{"compound": "M-fergusonite lutetium niobate", "method": "rSCAN", "remark": "doubtful: it includes the strain energy of another functional's geometry", "formation energy [eV/atom]": -3.5}
{"compound": "Li4AgCl5", "space_group": "R3m, no. 160", "method": "PET-OMat-S (machine-learned potential)", "G_VRH [GPa]": 7.78, "Young's modulus (Voigt–Reuss–Hill average) [GPa]": 21.11, "elastic stiffness coefficient c11 [GPa]": 35.12, "elastic stiffness coefficient c12 [GPa]": 18.76, "elastic stiffness coefficient c13 [GPa]": 17.76, "elastic stiffness coefficient c33 [GPa]": 44.41}
{"compound": "AuBiO4", "space_group": "I-4, no. 82", "method": "DFT (PBEsol)", "remark": "without LO-TO splitting", "maximum zone-center phonon frequency (no LO-TO splitting) [cm⁻¹]": 580}
{"compound": "GeSi3", "space_group": "P3m1", "system": "+2.4% biaxial strain in the (0001) plane", "method": "GFN1-xTB (tight binding)", "strain energy [meV per atom]": 13.28, "half-trace of the in-plane stress tensor (compression negative) [GPa]": 3.743}
{"compound": "TiCoAl2", "space_group": "P4/mmm, no. 123", "method": "LAK", "DOS within ~0.2 eV of EF [states/eV per atom]": 0.667, "Fermi-surface average of vF [10⁵ m/s]": 3.342}
{"compound": "Na2Ni2PdSe4", "space_group": "C2/m, no. 12", "method": "r2SCAN+rVV10", "remark": "doubtful: the gap is so narrow that the bands may be inverted", "direction-averaged hole mass mh (harmonic mean) [m₀]": 1.078}
{"compound": "K3AgCl4", "space_group": "Cmmm, no. 65", "system": "in the K3NaCl4 lattice", "method": "DFT (r2SCAN)", "total (electronic + ionic) dielectric constant": 11}
{"compound": "CaLa2TiO6", "space_group": "C2/m, no. 12", "method": "DFT (r2SCAN)", "direction-averaged hole mass mh (harmonic mean) [m₀]": 1.922}
{"compound": "Zn2AuCu", "space_group": "P4/mmm", "method": "DFT (r2SCAN)", "basal-plane resistivity scaling figure of merit (ρ0λ) [10⁻¹⁶ Ω m²]": 8.354, "out-of-plane (c-axis) ρλ product [10⁻¹⁶ Ω m²]": 8.618}
{"compound": "Ti3SnO8", "space_group": "C222", "method": "DFT (r2SCAN)", "volume [Å³/atom]": 12}
{"compound": "SiCN2", "space_group": "Pmn2_1, no. 31", "system": "ε_biax = +3% in the (001) plane, all other strains zero", "method": "hybrid DFT (HSE06)", "calculated bandgap energy [eV]": 2.7}
{"compound": "BiInS3", "space_group": "Cmc21", "method": "r2SCAN+D3(BJ)", "volume [Å³/atom]": 27}